β-Ga2O3/β-Al1.25In0.25Ga0.5O3 heterojunction (substrate: β-Al1.25In0.25Ga0.5O3(010)) by a dielectric-dependent hybrid + SOC => conduction band discontinuity ΔEc (positive if higher in the second layer) 0.747 eV, calculated band gap Eg of the first layer 5.152 eV, calculated band gap Eg of the second layer 6.031 eV
film of cubic PrH2(111) on orthorhombic TaVO5(010) by r²SCAN+rVV10 => shortest distance across the interface 2.07 Å, interface dipole (ID) -3.35 eV
a-Zr0.6Si0.4O1.22N0.52 on GaN by r²SCAN with hybrid band edges (remark: a learned potential made the glass) => ΔEv (hole barrier) 0.333 eV
Ga0.8125Al0.1875Sb/AlSb heterojunction (substrate: GaSb(001)) by HSE06 + SOC => conduction band discontinuity ΔEc (positive if higher in the second layer) 0.290 eV, valence band discontinuity ΔEv (positive if higher in the first layer) 0.366 eV, calculated band gap Eg of the first layer 0.800 eV, calculated band gap Eg of the second layer 1.456 eV
MoSi2 on Si(110), with segregated Zr by DFT-r2SCAN => interface energy per unit area 1.12 J m⁻²
Ta2O5(111) with a Pt(111) overlayer by r²SCAN+rVV10 with HSE06 band edges => electron barrier height 1.88 eV [observed: Pt on Ta2O5: Schottky barrier for electrons = 0.7 eV (film, in Pt/Ta2O5/HfO2-x/Ti memristor stack)]
Pnma Sr2Si(100) on C2/c Ta2O5(111) by r²SCAN+rVV10 with HSE06 band edges => valence band discontinuity ΔEv (positive if higher in the film) 4.00 eV, conduction band discontinuity ΔEc (positive if higher in the film) 0.11 eV
Si-terminated La2SiO5(010) with a TiN(001) overlayer by r²SCAN+rVV10 (remark: this method failed a lab check: a work of adhesion's change between two substrates) => work of separation W_sep 1.09 J m⁻², work of adhesion (limited to the metal's work of cohesion) 1.09 J m⁻², contact angle 113 deg
a-Al2O3 covered by crystalline Cr3Al, with 2 interfacial O atoms per nm² by DFT-r2SCAN (remark: a learned potential made the glass) => vacuum work function of the electrode cleaved from the insulator 4.726 eV, unrelaxed W_sep 2.061 J m⁻²
V2C/3C-SiC(001) stack by r²SCAN with HSE06 band edges (remark: this method failed its lab check) => electron barrier height 0.53 eV, hole barrier height 1.69 eV
Ir(111) on AlN(10−10) (wurtzite structure) by r²SCAN+rVV10 => interfacial separation 2.18 Å
film of rhombohedral BaTiO3(11-20) on monoclinic BiScO3(010) by r²SCAN+rVV10 => work of separation W_sep 1.96 J m⁻², shortest distance across the interface 1.94 Å
cubic NdZn(100)/orthorhombic SrTa2O6(001) Schottky contact by r²SCAN+rVV10 with HSE06 band edges (remark: this method failed a lab check: a barrier's change between two metals on one substrate; 4f levels left out) => electron barrier height 0.19 eV, hole barrier height 4.61 eV
a-ScYO3 on GaAs by dielectric-dependent PBE0 (remark: a learned potential made the glass; this method failed its lab check) => calculated Eg,ins 5.879 eV
film of cubic LaMg2(110) on cubic NiAl(110) by r²SCAN+rVV10 => work of separation W_sep 2.26 J m⁻², shortest distance across the interface 2.50 Å, work function of the film minus that of the substrate -1.72 eV
In0.1875Al0.8125As0.875Sb0.125/Al0.5625In0.4375As heterojunction (substrate: InP(110)) by HSE06 + SOC => conduction band discontinuity ΔEc (positive if higher in the second layer) -0.250 eV, valence band discontinuity ΔEv (positive if higher in the first layer) 0.068 eV, calculated band gap Eg of the first layer 1.679 eV, calculated band gap Eg of the second layer 1.497 eV
film of hexagonal BN(0001) on cubic Mo(111) by r²SCAN+rVV10 (remark: an idealized interface; this method failed its lab check) => high-frequency (clamped-ion) inverse interface capacitance -0.4 m²/F, EOT increase with ions held fixed -0.1 Å
Ga_Si substitutional defect at the C54 TiSi2(111)/Si(001) interface, 0.56 x 10^14 cm^-2 by DFT-r2SCAN (remark: the reference site may not be converged; an idealized interface; this method failed its lab check) => dopant segregation energy (interface minus Si bulk) -0.90 eV, segregation energy from bulk C54-TiSi2 -0.74 eV
F-43m CuBr(110) on F-43m SiGe(110) by r²SCAN+rVV10 (remark: not checked against measurements) => valence band discontinuity ΔEv (positive if higher in the film) 0.01 eV, conduction band discontinuity ΔEc (positive if higher in the film) 0.19 eV
interfacial Se occupying As or P lattice sites in the In0.5Ga0.5As/InP(001) heterostructure, 1.43 x 10^14 cm^-2 by DFT-r2SCAN => interfacial segregation energy relative to bulk InP -0.06 eV, interfacial segregation energy relative to bulk In0.5Ga0.5As 0.00 eV, partition energy in In0.5Ga0.5As relative to InP -0.06 eV
InSe(0001) [P63/mmc]/orthorhombic SrY2O4(001) heterointerface by r²SCAN+rVV10 with HSE06 band edges => valence band discontinuity ΔEv (positive if higher in the film) 0.67 eV, conduction band discontinuity ΔEc (positive if higher in the film) -3.51 eV
Fm-3m Co(111) on P-3m1 La2O3(0001) by r²SCAN+rVV10 with HSE06 band edges (remark: this method failed a lab check: a barrier's change between two metals on one substrate) => electron barrier height 1.78 eV, hole barrier height 3.49 eV
ZrNi2Ga/6H-SiC(0001) stack by r²SCAN with HSE06 band edges (remark: this method failed its lab check) => electron barrier height 0.76 eV, hole barrier height 2.15 eV
tetragonal MgSiAs2(110)/tetragonal AgAlSe2(110) heterointerface by r²SCAN+rVV10 (remark: not checked against measurements) => valence band discontinuity ΔEv (positive if higher in the film) 0.44 eV, conduction band discontinuity ΔEc (positive if higher in the film) 0.11 eV